Relaxed structures from a DFT study of the reaction W-O + H2S → W-SH + H-O of one molecule with one W-O bond in amorphous WO3

They can include metastable forms, forms that only their symmetry keeps from distorting, and reference structures, such as a clean host or a free molecule. Many lattices were held, and may come from another functional. Learned potentials proposed many of the starting structures, and made any amorphous part.

A cell of the film with the gas or its products, at a minimum along the reaction's path (2 H, 81 O, 1 S and 27 W atoms), relaxed in r2SCAN+rVV10:
111
Lattice="11.4241 1.3302 -2.0647 1.1292 13.9252 0.4156 -1.9872 0.5118 13.5165" pbc="T T T"
O 11.457 9.277 -1.332
O 8.653 2.742 -0.598
O 6.858 12.082 -0.566
O 4.308 9.685 -0.074
O 5.069 6.127 -0.037
O 9.536 11.299 0.004
O 8.639 13.969 0.038
W 7.46 1.749 0.222
O 7.008 8.836 0.208
W 1.643 8.459 0.639
O 4.585 12.509 0.755
O 2.669 6.929 0.98
O 6.307 2.916 1.11
W 5.588 9.204 1.073
O 3.82 4.284 1.526
W 4.282 6.036 1.465
O 8.264 1.432 1.895
O 4.267 1.851 2.101
O 5.069 7.774 2.099
O 5.959 10.668 2.13
O 6.632 13.397 2.199
O 2.061 9.228 2.324
W 5.239 12.445 2.468
W 5.334 3.382 2.692
O 5.7 5.18 2.706
O 0.891 11.755 2.663
O 1.522 2.248 2.934
O 9.944 9.622 3.295
O 3.605 11.247 3.261
O 4.136 13.744 3.314
W 3.003 1.618 3.473
O 3.199 6.23 3.473
W 1.926 10.707 3.505
O 6.707 2.577 3.63
W 8.291 1.322 3.792
O 10.369 6.232 4.005
O 4.081 3.166 4.086
O 10.653 13.906 4.186
O 9.446 2.534 4.345
O 5.963 12.034 4.383
O 8.096 13.747 4.486
O 0.61 6.681 4.615
O 1.018 9.394 4.602
W 2.427 5.929 5.004
O 1.478 4.339 5.129
O 8.523 11.146 5.226
O 2.897 1.192 5.313
O 1.781 11.645 5.316
W 0.186 8.139 5.634
W 7.178 12.546 5.561
O 7.893 1.349 5.837
O 3.849 5.173 5.977
O 2.489 7.37 6.139
W 10.101 11.558 6.1
O 0.523 2.222 6.236
O 6.354 14.114 6.278
W 0.288 4.065 6.687
W 3.967 1.083 6.891
O 0.061 10.081 6.89
O 8.877 12.859 6.921
W 1.104 11.895 6.975
O 6.53 11.631 7.074
O 3.394 2.91 7.324
O 10.367 10.381 7.285
O 1.394 13.657 7.268
O 0.319 7.55 7.431
O 5.9 4.498 7.532
O 1.414 5.167 7.629
W 9.893 14.444 7.565
W 4.215 4.556 7.713
W -0.102 1.389 7.855
O 2.348 11.254 8.034
O 5.36 1.528 8.077
O -0.597 3.177 8.182
O 4.344 13.759 8.178
O 3.643 6.229 8.374
W 1.937 7.103 8.365
O -0.213 11.816 8.597
O 2.634 8.771 8.672
O 1.308 1.368 8.797
O 7.792 10.184 9.035
O 4.868 10.633 8.978
W 6.593 11.384 9.009
O 10.41 12.9 8.951
O 9.084 15.078 8.993
O 7.37 13.051 9.082
O -0.073 14.263 9.479
O 4.343 4.048 9.651
O 1.313 6.716 9.891
W 3.229 10.222 9.868
W 7.248 14.751 10.103
O 6.487 2.461 10.406
S 7.544 5.071 10.425
O 1.454 10.342 10.551
O 3.421 11.922 10.81
O 5.726 14.359 10.864
O 3.876 9.17 11.023
O 6.422 11.64 10.959
W 5.282 3.906 11.19
H 8.329 4.27 11.169
H 7.57 6.078 11.319
O 8.104 13.677 11.461
O 3.091 14.546 11.896
O 5.06 5.413 11.96
W 0.301 10.869 11.955
O 4.299 2.73 12.189
O 1.281 12.414 12.163
O 0.054 8.983 12.295
W 6.714 12.776 12.408
W 3.122 12.927 12.366
O -0.421 10.895 13.673

A cell of the film with the gas or its products, at a minimum along the reaction's path (2 H, 81 O, 1 S and 27 W atoms), relaxed in r2SCAN+rVV10:
111
Lattice="11.4241 1.3302 -2.0647 1.1292 13.9252 0.4156 -1.9872 0.5118 13.5165" pbc="T T T"
O 11.55 9.317 -1.268
O 6.978 12.08 -0.565
O 9.087 2.471 -0.353
O 5.24 6.225 0.019
O 4.339 9.626 -0.047
O 9.72 11.405 -0.042
O 8.718 13.99 0.044
O 7.046 8.758 0.221
O 1.665 10.411 0.193
W 7.675 1.764 0.259
W 1.735 8.487 0.669
O 4.711 12.457 0.743
O 2.765 6.936 0.952
W 5.636 9.155 1.092
O 6.62 3.111 1.15
O 3.939 4.302 1.418
W 4.338 6.032 1.502
O 8.284 1.341 2.003
O 4.554 1.854 2.031
O 6.036 10.608 2.139
O 5.112 7.772 2.171
O 6.797 13.297 2.191
O 2.17 9.234 2.359
W 5.366 12.41 2.461
O 1.717 2.304 2.708
W 5.553 3.39 2.677
O 0.985 11.758 2.713
O 5.73 5.225 2.756
O 4.287 13.778 3.173
W 3.162 1.663 3.319
O 10.003 9.621 3.33
O 3.691 11.27 3.299
O 3.208 6.189 3.376
W 2.02 10.711 3.552
O 6.825 2.62 3.713
O 4.165 3.188 3.984
O 10.469 6.195 4.03
O 10.749 13.854 4.229
W 9.507 15.175 4.276
O 9.536 2.472 4.425
O 6.044 11.999 4.382
O 8.184 13.706 4.525
O 0.633 6.675 4.578
O 1.068 9.387 4.617
W 2.435 5.913 4.921
O 2.944 1.141 5.118
O 1.524 4.316 5.08
O 8.601 11.12 5.279
O 1.871 11.609 5.377
W 0.246 8.123 5.642
W 7.237 12.502 5.587
O 3.902 5.178 5.856
O 2.528 7.337 6.082
W 10.179 11.542 6.155
O 6.394 14.087 6.24
O 0.58 2.17 6.258
O 9.064 15.236 6.29
W 0.384 4.007 6.691
W 3.93 1.053 6.751
O 0.139 10.044 6.942
W 1.178 11.86 7.034
O 8.935 12.83 6.985
O 3.304 2.865 7.075
O 6.56 11.614 7.079
O 10.463 10.366 7.338
O 1.456 13.62 7.328
O 0.397 7.49 7.427
O 5.796 4.318 7.569
W 4.113 4.498 7.582
O 1.577 5.097 7.589
W 9.904 14.438 7.644
W -0.077 1.354 7.896
O 5.248 1.541 8.011
O 4.26 13.745 8.018
O 2.425 11.223 8.098
O -0.505 3.167 8.201
O 3.736 6.206 8.311
W 2.033 7.079 8.343
O -0.155 11.8 8.642
O 2.709 8.744 8.675
O 1.326 1.318 8.85
O 7.938 10.312 9.04
O 4.962 10.592 9.029
W 6.656 11.426 9.038
O 10.477 12.961 9.014
O 7.293 13.144 9.047
O 9.032 15.136 9.008
O 3.846 3.816 9.46
O -0.056 14.25 9.539
O 1.434 6.644 9.866
W 3.303 10.199 9.892
W 7.153 14.875 10.057
O 6.166 2.668 10.287
H 7.544 4.589 10.355
O 1.525 10.337 10.579
S 6.656 5.481 10.827
O 3.521 11.892 10.829
W 4.842 4.03 10.947
O 5.686 14.386 10.859
O 3.911 9.113 11.041
O 6.534 11.693 10.967
O 8.105 13.851 11.388
O 3.986 5.427 11.652
O 3.182 14.546 11.923
W 0.38 10.887 11.984
O 1.392 12.406 12.175
O 4.504 2.836 12.273
O 0.088 9.009 12.312
H 3.691 6.079 12.445
W 3.237 12.921 12.376
W 6.819 12.858 12.404

A cell of the film after the reaction (2 H, 81 O, 1 S and 27 W atoms), relaxed in r2SCAN+rVV10:
111
Lattice="11.4241 1.3302 -2.0647 1.1292 13.9252 0.4156 -1.9872 0.5118 13.5165" pbc="T T T"
O 11.56 9.296 -1.28
O 6.987 12.065 -0.571
O 9.102 2.448 -0.343
O 4.355 9.611 -0.054
O 9.729 11.39 -0.053
O 5.254 6.202 0.014
O 8.724 13.975 0.038
O 7.061 8.74 0.215
O 1.676 10.393 0.184
W 7.682 1.748 0.255
W 1.745 8.471 0.66
O 4.717 12.441 0.736
O 2.778 6.92 0.943
O 6.629 3.098 1.149
W 5.651 9.141 1.085
O 3.944 4.287 1.413
W 4.345 6.013 1.5
O 8.285 1.322 2.001
O 4.566 1.84 2.032
O 6.046 10.594 2.133
O 5.122 7.757 2.161
O 6.801 13.284 2.184
O 2.177 9.216 2.35
W 5.372 12.397 2.455
O 1.728 2.295 2.714
W 5.566 3.373 2.678
O 0.991 11.74 2.704
O 5.735 5.21 2.754
O 4.294 13.765 3.167
W 3.172 1.648 3.321
O 10.006 9.6 3.324
O 3.697 11.253 3.289
O 3.214 6.173 3.363
W 2.026 10.695 3.545
O 6.837 2.609 3.714
O 4.176 3.174 3.984
O 10.477 6.175 4.028
O 10.758 13.835 4.221
W 9.517 15.157 4.271
O 9.548 2.454 4.419
O 6.049 11.985 4.376
O 8.192 13.691 4.517
O 0.637 6.656 4.569
O 1.068 9.368 4.604
W 2.44 5.898 4.91
O 2.955 1.126 5.119
O 1.53 4.299 5.072
O 8.607 11.104 5.268
O 1.879 11.589 5.368
W 0.251 8.106 5.633
W 7.245 12.486 5.579
O 3.904 5.161 5.843
O 2.535 7.323 6.067
W 10.186 11.523 6.144
O 6.406 14.073 6.234
O 0.589 2.152 6.251
O 9.074 15.218 6.284
W 0.396 3.989 6.685
W 3.945 1.036 6.752
O 0.147 10.024 6.932
W 1.187 11.842 7.027
O 8.945 12.812 6.976
O 3.31 2.847 7.075
O 6.569 11.6 7.071
O 10.468 10.345 7.325
O 1.466 13.601 7.318
O 0.407 7.471 7.418
O 5.8 4.296 7.54
W 4.119 4.481 7.57
O 1.59 5.08 7.581
W 9.915 14.419 7.637
W -0.067 1.336 7.89
O 5.262 1.528 8.007
O 4.279 13.725 8.018
O 2.435 11.205 8.09
O -0.491 3.148 8.197
O 3.75 6.196 8.294
W 2.046 7.063 8.332
O -0.144 11.778 8.633
O 2.718 8.73 8.659
O 1.338 1.295 8.841
O 7.948 10.303 9.038
O 4.971 10.582 9.019
W 6.667 11.419 9.03
O 10.487 12.939 9.004
O 7.305 13.133 9.043
O 9.045 15.116 9.001
O 3.866 3.816 9.456
O -0.043 14.228 9.53
O 1.453 6.629 9.858
W 3.314 10.183 9.88
W 7.172 14.873 10.057
O 6.186 2.66 10.283
O 1.537 10.318 10.57
S 6.801 5.298 10.734
O 3.532 11.871 10.824
W 4.857 4.036 10.945
O 5.704 14.38 10.857
O 3.927 9.088 11.019
O 6.538 11.681 10.96
H 6.296 6.474 11.155
O 8.119 13.836 11.383
O 4.013 5.428 11.657
O 3.193 14.527 11.914
W 0.392 10.868 11.973
O 1.402 12.388 12.166
O 4.524 2.834 12.266
O 0.104 8.991 12.304
W 6.83 12.846 12.395
W 3.248 12.903 12.37
H 3.689 6.074 12.473

A cell of the film with the gas or its products, at a minimum along the reaction's path (2 H, 81 O, 1 S and 27 W atoms), relaxed in r2SCAN+rVV10:
111
Lattice="13.3709 -1.4436 -0.6375 -1.4466 11.2492 -0.8458 -0.6031 -0.8131 14.2125" pbc="T T T"
O 10.516 9.208 -0.884
W 5.039 8.362 -0.689
O 10.926 0.572 -0.557
O 6.551 4.607 -0.608
O 1.688 6.748 -0.623
O -0.258 8.398 -0.362
O 12.248 4.497 -0.348
W 1.473 8.838 -0.11
O 5.771 7.029 0.047
O 3.376 8.5 0.143
O 5.905 9.78 0.15
W 7.102 0.358 0.394
O 1.998 1.99 0.352
O 1.421 10.576 0.429
O 4.493 2.819 0.678
W 3.661 1.197 1.099
O 5.369 0.482 1.295
O 8.057 1.146 1.546
O 1.32 8.313 1.859
H 0.099 1.063 2.349
O 6.13 7.394 2.672
O 3.234 1.464 2.799
O 3.393 9.773 3.077
S 0.239 2.027 3.279
W 1.788 9.275 3.324
H 12.762 -0.004 3.5
W 6.095 7.078 4.335
O 2.209 -0.468 4.359
O 3.05 3.374 4.473
O 4.381 5.966 4.458
O 6.843 5.364 4.561
W 2.63 1.406 4.82
O 1.678 8.302 4.833
O 7.667 7.853 4.958
O 5.046 8.561 5.092
W 3.596 4.71 5.515
O 2.034 5.813 5.534
O 4.093 1.094 5.65
O 7.924 3.167 5.912
O -0.428 6.901 5.954
O 1.488 1.692 6.066
O 5.218 4.151 6.193
W 7.138 4.606 6.314
W 1.166 7.204 6.444
O 8.499 5.89 6.467
O 5.906 6.753 6.672
W 8.11 7.753 6.864
W 4.924 8.367 6.933
O 3.262 7.724 6.991
O 9.644 8.471 6.97
O 6.858 9.061 7.15
O 2.84 4.248 7.198
O 0.821 8.918 7.291
O 1.22 6.131 8.023
O 7.183 4.558 8.232
O 8.163 0.74 8.259
O 11.851 4.244 8.256
O 6.021 -1.16 8.465
O 0.512 3.508 8.559
W -0.002 9.913 8.624
O 7.816 7.075 8.68
W 1.867 4.505 8.768
O 5.153 7.888 8.93
O 0.176 -0.278 9.087
O 5.31 1.287 9.115
O -1.106 8.392 9.081
O 2.769 0.158 9.194
W 11.489 5.519 9.318
W 7.055 0.177 9.408
O 3.041 2.969 9.402
O 9.7 5.465 9.412
O 3.449 5.725 9.441
W 7.593 5.6 9.771
W 3.769 1.441 10.018
W 4.362 7.02 10.243
O 5.868 5.721 10.261
O 0.629 9.913 10.347
O 2.959 8.274 10.355
O 7.963 -0.883 10.515
O 1.459 4.865 10.708
O 7.28 1.56 10.759
O 7.957 4.049 10.78
O 11.086 7.335 10.907
O 8.777 9.075 10.937
O 4.461 -0.17 11.12
O 9.73 0.881 11.313
O 8.072 6.63 11.317
W 2.329 9.798 11.35
O 2.252 1.474 11.509
O 4.699 2.395 11.487
W 8.695 2.511 11.528
O 10.378 3.407 11.486
O -1.038 6.391 11.518
O 5.257 7.65 11.823
W 9.622 7.563 11.853
O 3.295 6.214 12.138
W 9.378 -0.64 12.301
O -0.393 0.801 12.345
W 1.989 4.928 12.444
O 1.222 8.449 12.387
W 11.296 4.691 12.539
O 3.722 9.52 12.485
W 1.009 1.657 12.8
O 0.601 3.418 12.767
O 9.904 5.771 12.873
O 7.766 -0.791 13.196
O 8.317 2.505 13.181
O 3.17 3.743 13.173
W 4.824 2.574 13.3
O 3.108 -0.209 13.425
O 5.854 1.031 13.573

A cell of the film with the gas or its products, at a minimum along the reaction's path (2 H, 81 O, 1 S and 27 W atoms), relaxed in r2SCAN+rVV10:
111
Lattice="13.3709 -1.4436 -0.6375 -1.4466 11.2492 -0.8458 -0.6031 -0.8131 14.2125" pbc="T T T"
O 10.494 9.212 -0.881
W 4.994 8.329 -0.713
O 10.876 0.576 -0.579
O 6.71 4.567 -0.602
O 12.262 4.478 -0.42
O -0.266 8.403 -0.364
W 1.466 8.856 -0.118
O 5.765 7.005 -0.002
O 3.338 8.464 0.143
O 5.857 9.759 0.101
W 7.111 0.352 0.356
O 1.459 10.59 0.444
O 1.998 1.976 0.591
O 4.522 2.808 0.634
W 3.689 1.217 1.168
O 5.391 0.476 1.265
O 8.087 1.119 1.503
O 1.281 8.329 1.855
H 0.129 1.067 2.307
O 6.148 7.352 2.689
O 3.377 1.451 2.887
O 3.376 9.749 3.086
S 0.282 2.027 3.237
W 1.763 9.27 3.327
H 12.786 0.015 3.454
O 2.203 -0.46 4.381
W 6.095 7.059 4.356
O 3.05 3.361 4.49
O 4.374 5.956 4.473
O 6.833 5.344 4.608
O 1.641 8.286 4.825
W 2.623 1.402 4.867
O 7.662 7.834 4.994
O 5.04 8.543 5.096
W 3.574 4.708 5.528
O 2.003 5.802 5.521
O 4.047 1.091 5.763
O 7.883 3.158 5.992
O -0.46 6.892 5.953
O 1.435 1.712 6.062
O 5.183 4.158 6.242
W 7.104 4.607 6.372
W 1.136 7.181 6.444
O 8.472 5.88 6.531
O 5.886 6.748 6.7
W 8.08 7.749 6.907
W 4.893 8.358 6.938
O 3.233 7.705 6.977
O 9.613 8.467 7.04
O 2.78 4.236 7.187
O 6.827 9.057 7.167
O 0.809 8.907 7.279
O 1.18 6.11 8.023
O 8.153 0.713 8.176
O 11.79 4.343 8.214
O 7.134 4.57 8.297
O 5.998 -1.166 8.45
O 0.484 3.488 8.598
W -0.006 9.96 8.562
O 7.754 7.088 8.724
W 1.843 4.487 8.777
O 0.2 -0.234 8.94
O 5.086 7.89 8.941
O 5.348 1.274 9.12
O -1.153 8.48 9.066
O 2.804 0.17 9.15
W 11.447 5.601 9.303
W 7.063 0.182 9.356
O 3.088 2.997 9.351
O 9.654 5.521 9.441
O 3.385 5.747 9.433
W 7.556 5.615 9.826
W 3.781 1.466 10.002
O 5.812 5.745 10.317
W 4.317 7.008 10.264
O 2.892 8.321 10.329
O 0.587 9.975 10.31
O 7.968 -0.867 10.486
O 7.342 1.589 10.678
O 1.475 4.772 10.749
O 7.95 4.085 10.838
O 11.074 7.35 10.911
O 8.796 9.086 10.912
O 4.462 -0.149 11.128
O 9.761 0.872 11.271
W 2.28 9.805 11.289
O 2.354 1.492 11.399
O 10.402 3.424 11.418
O 8.023 6.671 11.36
O 4.775 2.435 11.467
W 8.738 2.51 11.495
O -1.043 6.44 11.471
O 5.195 7.743 11.807
W 9.605 7.571 11.856
O 3.27 6.25 12.099
W 9.361 -0.643 12.257
O 1.169 8.492 12.383
O -0.109 0.592 12.456
W 11.308 4.708 12.497
W 2.01 4.847 12.48
O 3.591 9.595 12.498
O 9.899 5.761 12.846
W 1.319 1.387 12.915
O 0.945 3.205 12.896
O 7.743 -0.839 13.146
O 8.384 2.433 13.151
O 3.391 3.896 13.215
O 2.874 -0.05 13.348
W 4.909 2.612 13.278
O 5.877 1.016 13.543
O 1.065 5.905 13.54

A cell of the film after the reaction (2 H, 81 O, 1 S and 27 W atoms), relaxed in r2SCAN+rVV10:
111
Lattice="13.3709 -1.4436 -0.6375 -1.4466 11.2492 -0.8458 -0.6031 -0.8131 14.2125" pbc="T T T"
O 10.53 9.138 -0.833
W 5.005 8.347 -0.684
O 6.343 4.599 -0.519
O 10.895 0.507 -0.394
O 12.245 4.456 -0.371
O -0.305 8.379 -0.37
W 1.419 8.809 -0.135
O 1.839 1.858 0.029
O 5.708 7.021 0.09
O 3.316 8.479 0.103
O 5.835 9.752 0.196
O 1.345 10.587 0.447
W 6.933 0.353 0.542
O 4.251 2.775 0.719
O 5.223 0.435 1.25
W 3.399 1.197 1.178
O 7.857 1.139 1.723
O 1.303 8.329 1.838
H 1.005 1.871 1.947
O 1.861 1.726 2.381
O 6.256 7.6 2.692
O 3.974 1.292 3.045
O 3.475 9.682 3.024
W 1.845 9.281 3.284
O 2.362 -0.399 4.29
O 3.23 3.502 4.269
W 6.192 7.24 4.346
W 2.717 1.525 4.439
O 4.467 6.106 4.422
O 6.939 5.526 4.531
O 1.694 8.35 4.81
S 0.528 2.091 4.997
O 7.734 8.011 5.029
O 5.102 8.681 5.128
W 3.7 4.794 5.406
O 2.096 5.844 5.451
O 8.04 3.297 5.841
O -0.384 6.895 5.887
O 3.47 1.419 5.959
O 5.312 4.227 6.085
H 0.714 2.102 6.337
W 7.226 4.714 6.266
W 1.203 7.199 6.4
O 8.565 6.01 6.482
O 5.952 6.834 6.673
W 8.139 7.852 6.947
O 3.288 7.749 6.957
W 4.943 8.418 6.958
O 2.932 4.28 7.097
O 9.656 8.595 7.109
O 6.864 9.135 7.236
O 0.844 8.885 7.293
O 1.255 6.105 7.948
O 11.879 4.283 8.227
O 7.189 4.616 8.165
O 0.619 3.454 8.375
O 6.021 -1.12 8.512
O 8.227 0.778 8.453
W 0.025 9.902 8.607
W 1.947 4.483 8.668
O 7.817 7.112 8.724
O 0.26 -0.25 8.995
O 5.13 7.917 8.95
O 5.354 1.314 9.148
O -1.125 8.435 9.084
O 2.842 0.129 9.15
O 3.093 2.963 9.326
W 11.475 5.536 9.301
O 9.695 5.452 9.38
O 3.449 5.745 9.39
W 7.066 0.16 9.522
W 7.561 5.598 9.765
W 3.788 1.435 9.994
O 5.841 5.722 10.226
W 4.309 7.047 10.246
O 0.633 9.951 10.335
O 2.917 8.279 10.382
O 7.928 -0.919 10.636
O 1.473 4.826 10.604
O 7.911 3.979 10.667
O 7.183 1.503 10.924
O 11.028 7.34 10.913
O 4.47 -0.152 11.139
O 8.653 9.036 11.082
O 8.064 6.537 11.337
O 2.145 1.462 11.379
W 2.31 9.857 11.4
O 9.642 0.882 11.518
O 4.592 2.384 11.53
O 10.313 3.38 11.485
O -1.083 6.38 11.509
W 8.603 2.518 11.59
O 5.239 7.605 11.836
W 9.583 7.537 11.894
O -0.588 0.865 12.049
O 3.257 6.169 12.105
W 1.914 4.915 12.372
O 1.151 8.517 12.394
W 9.298 -0.653 12.484
W 11.252 4.642 12.521
O 3.71 9.485 12.483
W 0.819 1.682 12.568
O 0.465 3.465 12.622
O 9.882 5.73 12.896
O 8.209 2.701 13.227
O 3.008 3.703 13.167
O 7.684 -0.717 13.337
W 4.675 2.526 13.352
O 3.136 -0.179 13.487
O 1.019 5.96 13.509
O 5.749 1.059 13.664

A cell of the film with the gas or its products, at a minimum along the reaction's path (2 H, 81 O, 1 S and 27 W atoms), relaxed in r2SCAN+rVV10:
111
Lattice="11.4241 1.3302 -2.0647 1.1292 13.9252 0.4156 -1.9872 0.5118 13.5165" pbc="T T T"
H 11.172 2.403 -1.468
O 11.469 9.234 -1.171
O 6.798 12.106 -0.576
O 8.81 2.552 -0.379
O 5.14 6.046 0.039
O 4.167 9.616 0.009
O 9.512 11.383 -0.033
O 8.551 14.001 0.042
O 6.906 8.86 0.18
O 1.489 10.383 0.25
W 7.462 1.776 0.305
W 1.638 8.441 0.723
O 4.556 12.458 0.767
H 1.172 13.092 0.827
O 2.704 6.927 0.993
W 5.513 9.179 1.104
O 6.438 3.076 1.233
W 4.294 6.014 1.514
O 3.822 4.271 1.597
O 8.161 1.332 2.004
O 4.356 1.852 2.093
O 5.071 7.744 2.153
O 5.89 10.625 2.172
O 6.616 13.333 2.222
O 2.075 9.219 2.4
W 5.199 12.42 2.488
O 0.838 11.724 2.716
O 1.56 2.326 2.812
W 5.36 3.397 2.755
O 5.656 5.207 2.828
O 4.098 13.763 3.223
O 9.844 9.637 3.277
O 3.552 11.268 3.336
W 2.998 1.637 3.384
O 3.127 6.245 3.51
W 1.883 10.699 3.577
O 6.684 2.571 3.745
W 8.221 1.281 3.875
O 10.297 6.157 4
O 4.056 3.12 4.117
O 10.592 13.857 4.274
O 9.393 2.487 4.426
O 5.895 12.02 4.413
O 8.032 13.709 4.545
O 0.506 6.674 4.621
O 0.934 9.387 4.641
W 2.322 5.94 5.02
O 1.405 4.327 5.127
O 2.778 1.111 5.198
O 8.436 11.118 5.309
O 1.714 11.622 5.386
W 0.076 8.129 5.649
W 7.088 12.532 5.613
O 3.743 5.184 6.02
O 2.356 7.368 6.175
W 10.017 11.534 6.173
O 0.438 2.171 6.265
O 6.242 14.091 6.283
O 8.941 15.236 6.317
O 11.123 13.117 6.62
W 0.226 4.006 6.678
W 3.781 1.088 6.801
O -0.025 10.041 6.958
W 1.012 11.873 7.038
O 8.785 12.835 6.998
O 6.411 11.615 7.124
O 3.146 2.86 7.205
O 1.316 13.626 7.343
O 0.151 7.479 7.434
O 10.287 10.361 7.362
O 1.376 5.108 7.638
W 9.802 14.425 7.644
W 3.862 4.536 7.772
W -0.209 1.367 7.915
O 5.547 4.396 7.899
O 5.188 1.575 7.996
O 2.249 11.223 8.11
O 4.167 13.782 8.12
O -0.663 3.166 8.202
W 1.751 7.086 8.412
O 3.465 6.24 8.461
O 2.439 8.751 8.732
O 1.195 1.346 8.864
O 4.759 10.555 9.037
W 6.435 11.357 9.044
O 7.158 13.113 9.047
O 8.937 15.105 9.027
O 7.657 10.186 9.084
O 10.283 12.921 9.054
O -0.17 14.243 9.549
O 3.514 3.844 9.633
O 1.103 6.675 9.919
W 3.076 10.19 9.922
W 7.084 14.754 9.974
O 6.221 2.645 10.254
O 1.325 10.339 10.62
O 3.325 11.894 10.842
O 5.585 14.474 10.831
W 4.824 3.663 10.88
O 6.339 11.737 10.948
O 3.71 9.122 11.069
O 5.414 5.204 11.276
O 7.97 13.817 11.412
O 2.995 14.543 11.912
W 0.184 10.874 12.041
O 1.204 12.394 12.217
O 4.202 2.83 12.364
O -0.073 8.992 12.356
W 3.046 12.926 12.386
W 6.643 12.876 12.425
S -1.44 0.797 13.377

A cell of the film with the gas or its products, at a minimum along the reaction's path (2 H, 81 O, 1 S and 27 W atoms), relaxed in r2SCAN+rVV10:
111
Lattice="11.4241 1.3302 -2.0647 1.1292 13.9252 0.4156 -1.9872 0.5118 13.5165" pbc="T T T"
O 11.437 9.1 -1.287
H 11.692 14.542 -1.002
W 8.394 12.312 -0.933
O 8.643 2.553 -0.5
O 6.58 12.146 -0.453
O 5.113 5.926 0.029
O 3.978 9.698 -0.011
O 9.193 11.178 0.041
O 6.743 9.014 0.106
O 8.493 13.917 0.213
W 7.337 1.773 0.27
W 1.583 8.368 0.61
O 4.378 12.616 0.822
O 2.685 6.895 0.923
W 5.363 9.274 1.064
O 6.315 3.024 1.224
W 4.267 5.97 1.502
O 3.757 4.247 1.67
O 8.203 1.428 1.928
O 5.013 7.78 2.04
O 5.758 10.695 2.164
O 6.522 13.38 2.207
O 4.334 1.832 2.314
O 2.005 9.202 2.269
W 5.094 12.5 2.518
O 0.737 11.692 2.637
W 5.342 3.395 2.834
O 5.639 5.22 2.809
O 1.561 2.287 3.235
O 3.46 11.266 3.268
O 9.832 9.557 3.364
O 4.062 13.788 3.403
O 3.157 6.333 3.49
W 1.802 10.652 3.468
W 3.044 1.628 3.719
O 6.767 2.648 3.723
W 8.334 1.368 3.77
O 10.387 6.236 4.12
O 10.633 13.876 4.186
O 9.552 2.544 4.254
O 4.123 3.184 4.267
O 8.06 13.791 4.445
O 0.831 9.373 4.53
O 5.876 12.137 4.455
O 0.547 6.684 4.649
W 2.402 6.021 5.027
O 1.486 4.401 5.148
O 8.428 11.199 5.259
O 1.72 11.553 5.288
O 2.967 1.085 5.496
W 7.149 12.672 5.561
W 0.084 8.131 5.663
O 7.971 1.397 5.752
O 3.819 5.269 6.011
O 2.418 7.472 6.143
W 10.034 11.575 6.093
O 0.557 2.246 6.158
O 6.471 14.289 6.334
W 0.347 4.071 6.701
O -0.006 10.038 6.884
W 1.053 11.87 6.931
O 8.867 12.936 6.898
W 4.114 1.069 7.122
O 1.413 13.63 7.131
O 6.508 11.845 7.166
O 3.401 2.889 7.283
O 10.267 10.414 7.303
O 0.247 7.51 7.452
W 9.947 14.498 7.492
O 1.494 5.161 7.657
W 0.022 1.351 7.752
W 3.999 4.608 7.766
O 5.686 4.521 7.853
O 2.285 11.265 8.033
O -0.434 3.115 8.215
O 5.423 1.538 8.285
O 3.572 6.343 8.428
W 1.866 7.162 8.424
O 4.702 13.582 8.365
O 1.499 1.235 8.592
O -0.224 11.797 8.582
O 2.505 8.849 8.741
O 9.057 15.3 8.778
O 10.32 12.991 8.937
O 4.751 10.79 9.036
W 6.441 11.655 9.065
O 7.572 10.407 9.201
O 7.525 13.21 9.313
O 0.027 14.251 9.392
O 3.609 3.996 9.634
O 1.234 6.74 9.936
W 3.129 10.322 9.889
O 6.241 2.869 10.199
W 7.691 14.84 10.301
O 1.33 10.416 10.605
W 4.832 3.727 10.949
O 3.228 12.014 10.888
O 3.777 9.266 11.037
O 6.093 11.929 10.981
O 6.179 14.55 11.204
S 9.825 15.484 11.245
O 5.348 5.26 11.463
H 9.046 12.996 11.846
O 8.161 13.424 11.769
O 2.872 14.634 11.905
W 0.147 10.875 11.977
O 4.1 2.744 12.319
O -0.087 8.973 12.26
O 1.063 12.461 12.259
W 2.862 13.024 12.421
O -0.744 10.826 13.638
